Calculated properties

| crystal | symmetry | case | theory | result |
|---|---|---|---|---|
| lanthanum trialuminide | P-62m | - | DFT-r2SCAN | atomic volume 23 Å³/atom |
| half-Heusler NiSnTh | - | - | DFT-r2SCAN | magnetic moment 0.0 Bohr magnetons per atom |
| B2 RhZn | - | - | DFT-r2SCAN | compression modulus 196 GPa |
| FO5V3 | Pmn21 | - | r2SCAN+U | atomic volume 10 Å³/atom |
| CaIn8Na10S20Ti | P2 | - | DFT-HSE06 | atomic volume 21 Å³/atom |
| TiHS | P-6m2 | - | DFT-r2SCAN | rigidity modulus 85 GPa; Young's modulus of elasticity 213 GPa |
| Mn5Si3-type pentaniobium trisilicide | - | (10-11) surface | DFT-r2SCAN | electron work function 3.9 eV |
| BC8Rb | P-62m | - | DFT-r2SCAN | magnetic moment 0.0 Bohr magnetons per atom |
| V2OCl4 | P-1 | - | r2SCAN+U+rVV10 | atomic volume 22 Å³/atom |
| N6Ti3W | P2/m | - | DFT-r2SCAN | E_form -1.2 eV atom⁻¹ |
| RuScSn2 | Immm | - | DFT-r2SCAN | atomic volume 20 Å³/atom |
| GeIn2O2 | Cmcm | - | DFT-r2SCAN | computed band gap 0.6 eV |